Computed values

Calculations on neutral Va$_{N}$ (site 2 of 8) in trigonal In$_3$Al$_5$N$_8$ [P3m1] (48-atom cell, μ$_i$ = μ$_i$(pure element)) with DFT-PBEsol yield a formation energy E$_f$ of 0.88 eV. With DFT-PBEsol, we obtain for neutral Br$_{I}$ in trigonal La$_2$I$_3$Br$_3$ [P3] (24-atom cell, μ$_i$ = μ$_i$(pure element)) a formation energy E$_f$ of -0.52 eV. With PBE+D3, we obtain for a neutral Sn-on-Ge antisite (site 3 of 3) in Sn3Ge3N8 [Pm] (28-atom cell, from the pure elements) (remark: doubtful: it includes the strain energy of another functional's geometry) a formation energy E$_f$ of 0.88 eV. Calculations on neutral Si$_{Ge}$ (site 1 of 5) in monoclinic SiGe$_5$N$_8$ [Pm] (28-atom cell, μ$_i$ = μ$_i$(pure element)) with SCAN (remark: doubtful: it includes the strain energy of another functional's geometry) yield a formation energy E$_f$ of -2.85 eV. Calculations on neutral Va$_{Fe}$ in trigonal MnFeNi [P3m1] (27-atom cell, μ$_i$ = μ$_i$(pure element)) with DFT-PBEsol yield a formation energy E$_f$ of 2.44 eV. With DFT-PBE, we obtain for neutral Va$_{Ge}$ (site 2 of 4) in trigonal SiGe [P3m1] (germanium-rich, 32 atoms/cell) (remark: doubtful: it includes the strain energy of another functional's geometry) a formation energy E$_f$ of 2.86 eV. Calculations on neutral C$_{i}$ in rhombohedral tetraaluminium tricarbide [R$\bar{3}$m] (carbon-rich, 28 atoms/cell) with DFT (LDA) yield a formation energy E$_f$ of 3.56 eV. With r2SCAN+SOC, we obtain for a neutral Ag-on-Cu antisite in AgCuIn4 [I422] (24-atom cell, from the pure elements) (remark: doubtful: it includes the strain energy of another functional's geometry) a formation energy E$_f$ of -0.17 eV. Calculations on a neutral Cd monovacancy (next to 3 S and 1 Te) in Cd3 S1 Se1 Te1 [No. 156] (36-atom cell, μi = μi(pure element)) with DFT-r2SCAN yield a formation energy E$_f$ of 3.49 eV. Calculations on a neutral Mn vacancy in Mn2IrPd [C2/m] (32-atom cell, from the pure elements) with PET-OMat-S (machine-learned potential) yield a formation energy E$_f$ of 1.14 eV. Calculations on neutral Va$_{As}$ (site 2 of 2) in orthorhombic Ga$_4$PAs$_3$ [Pmm2] (32-atom cell, μ$_i$ = μ$_i$(pure element)) with PBE+D3(BJ) (remark: doubtful: it includes the strain energy of another functional's geometry) yield a formation energy E$_f$ of 3.20 eV. With PET-OMAD-S (machine-learned potential), we obtain for neutral Ag$_{Mg}$ in rhombohedral MgAg [R$\bar{3}$m] (magnesium-rich, 32 atoms/cell) a formation energy E$_f$ of 0.11 eV. Calculations on neutral Va$_{Se}$ (site 3 of 3) in trigonal Ga$_4$TeSe$_3$ [P3m1] (32-atom cell, μ$_i$ = μ$_i$(pure element)) with PET-OMAD-S+D3(BJ) (machine-learned potential) yield a formation energy E$_f$ of 2.93 eV. Calculations on neutral Ga$_{Al}$ (site 2 of 2) in trigonal InGaAlN$_3$ [P3m1] (36-atom cell, μ$_i$ = μ$_i$(pure element)) with DFT-PBEsol yield a formation energy E$_f$ of 1.67 eV. With DFT-PBEsol, we obtain for neutral O$_{i}$ in rhombohedral GaAl$_3$O$_6$ [R3] (40-atom cell, μ$_i$ = μ$_i$(pure element)) a formation energy E$_f$ of 3.38 eV. With PET-OMat-S (machine-learned potential), we obtain for neutral Ti$_{Li}$ in orthorhombic Li$_2$TiO$_3$ (lithium metatitanate) [Immm] (30-atom cell, μ$_i$ = μ$_i$(pure element)) a formation energy E$_f$ of -0.26 eV. With DFT-PBE, we obtain for neutral Va$_{S}$ (next to 3 W) in trigonal WMoS$_2$Se$_2$ [P3m1] (-1.5% biaxial (0001) strain, 24-atom supercell, elemental reference states) (remark: doubtful: it includes the strain energy of another functional's geometry) a formation energy E$_f$ of 3.22 eV. With PET-OMat-S (machine-learned potential), we obtain for neutral P$_{In}$ (next to 3 P and 1 Sb) in rhombohedral In$_2$PSb [R3m] (28-atom cell, μ$_i$ = μ$_i$(pure element)) a formation energy E$_f$ of 2.04 eV. Calculations on a neutral Zr-on-Nb antisite in ZrTaNb2N4 [P-6m2] (32-atom cell, from the pure elements) with MACE-MPA-0 (machine-learned potential) yield a formation energy E$_f$ of -1.18 eV. With DFT-PBEsol, we obtain for neutral Va$_{Ag}$ in trigonal Ca$_3$Ag$_3$P$_2$As [P31m] (27-atom cell, μ$_i$ = μ$_i$(pure element)) a formation energy E$_f$ of 0.75 eV. With DFT-PBE, we obtain for neutral Va$_{Sc}$ (site 3 of 3) in rhombohedral Y$_2$Sc$_5$N$_7$ [R$\bar{3}$m] (42-atom cell, μ$_i$ = μ$_i$(pure element)) (remark: doubtful: it includes the strain energy of another functional's geometry) a formation energy E$_f$ of 9.49 eV. Calculations on neutral Va$_{Ti}$ in triclinic Hf$_3$ZrTi$_2$N$_6$ [P$\bar{1}$] (24-atom cell, μ$_i$ = μ$_i$(pure element)) with DFT-r2SCAN yield a formation energy E$_f$ of 2.48 eV. Calculations on neutral Va$_{Zr}$ in tetragonal HfZrN$_2$ [P4/nmm] (32-atom cell, μ$_i$ = μ$_i$(pure element)) with DFT-PBE (remark: doubtful: it includes the strain energy of another functional's geometry) yield a formation energy E$_f$ of 2.35 eV. With optB88-vdW, we obtain for neutral Al$_{Ga}$ (site 2 of 3) in trigonal GaAlN$_2$ [P3m1] (48-atom cell, μ$_i$ = μ$_i$(pure element)) (remark: doubtful: it includes the strain energy of another functional's geometry) a formation energy E$_f$ of -2.26 eV. Calculations on a neutral Zn interstitial in Hf3ZnN [Cmcm] (30-atom cell, from the pure elements) with PET-MAD-S 1.6 (machine-learned potential) yield a formation energy E$_f$ of 2.85 eV. Calculations on neutral Al$_{Sc}$ (site 3 of 3) in orthorhombic Sc$_7$AlN$_8$ [Cmmm] (32-atom cell, μ$_i$ = μ$_i$(pure element)) with MACE-MPA-0 (machine-learned potential) yield a formation energy E$_f$ of 2.36 eV. Calculations on neutral Va$_{K}$ in tetragonal KNi$_2$Se$_2$ [I4/mmm] (25-atom cell, μ$_i$ = μ$_i$(pure element)) with DFT (LDA) (remark: doubtful: it includes the strain energy of another functional's geometry) yield a formation energy E$_f$ of 2.02 eV. With DFT-PBEsol, we obtain for neutral Va$_{Pt}$ in rhombohedral PtCoFe$_6$ [R$\bar{3}$m] (32-atom cell, μ$_i$ = μ$_i$(pure element)) a formation energy E$_f$ of 2.45 eV. Calculations on neutral Va$_{Ti}$ in beta-titanous chloride [P6$_3$/mcm] (titanium-rich, 24 atoms/cell) with r2SCAN+rVV10 (remark: doubtful: it includes the strain energy of another functional's geometry) yield a formation energy E$_f$ of 3.00 eV. With vdW-DF-cx, we obtain for neutral O$_{i}$ in graphite (carbon) [P6$_3$/mmc] (36-atom cell, μ$_i$ = μ$_i$(pure element)) (remark: doubtful: it includes the strain energy of another functional's geometry) a formation energy E$_f$ of 1.89 eV. Calculations on a neutral Se-on-Mo antisite (site 2 of 3) in Mo2SSe3 [P-6m2] (36-atom cell, from the pure elements) with MACE-MPA-0+D3(BJ) (machine-learned potential) yield a formation energy E$_f$ of 4.31 eV. Calculations on a neutral Hf vacancy (site 3 of 3) in Hf5NbC6 [P-3m1] (48-atom cell, from the pure elements) with r2SCAN+rVV10 yield a formation energy E$_f$ of 8.65 eV.